DFT results

Mg2Pd3Sb (P-3m1)
functional: r²SCAN
average volume per atom: 16.6 Å3/atom

Sr2Bi4Ti5O18 (P1), (10-1) surface plane
functional: r²SCAN
remark: perhaps lowered by a distortion
surface energy: 1.25 J m-2